* ordered In0.75Ga0.25N [P-43m]: GGA-PBE bulk elastic modulus 131 GPa
* baddeleyite-type TaNO, C dopant on a N site, 1 out of 8: PET-OMat-S+D3(BJ) (machine-learned potential) substitution energy E_sub 3.7 eV
* Na2ZnGeO4 [C2/m], (010) surface plane, thickness t = 4.5 Å: HSE06@PBE calculated bandgap energy 2.5 eV
* ordered Na2MgSe1.5S0.5 [Fmm2]: GGA-PBEsol average electronic part of the relative permittivity 3.842, long-wavelength index of refraction (isotropic average) 1.960
* rock-salt EuO: r2SCAN meta-GGA maximum local spin moment 6.606 μB; vs measured: ordered moment = 6.9 μB (rock salt, for Eu)
* ThSiO4 [I41/amd], La substituting for Th, 1 in 8: r2SCAN meta-GGA cell parameter a 7.158 Å, cell length c 6.352 Å, average bond length at the dopant site (8 nearest neighbors) 2.482 Å, volume change per atom 0.570 %
* Mn2FeCo [P4mm]: GGA-PBE bulk elastic modulus 182 GPa
* ordered Sn0.5Ge0.5Sb2Te4 [Cm], two-dimensional structure, 1-layer: PBE+D3 (remark: doubtful) ionization potential (IP) 4.9 eV
* BiSc2N3 [Immm], (010) surface plane, thickness t = 4.8 Å: HSE06 hybrid DFT ionization potential (IP) 4.2 eV
* ordered In0.6Al0.4As0.8Sb0.2 [Cm], (010) surface plane, thickness t = 6.4 Å: HSE06+D3(BJ) calculated bandgap energy 0.9 eV
* Ta2O5 [Cmmm], (010) surface, 13.1 Å film: r2SCAN meta-GGA ionization potential (IP) 5.9 eV
* rucklidgeite (PbBi2Te4) [R-3m], sheet, 1 layer: rev-vdW-DF2 mean NN distance 3.140 Å, distance between the outermost atomic planes 11.41 Å, cell parameter a 4.438 Å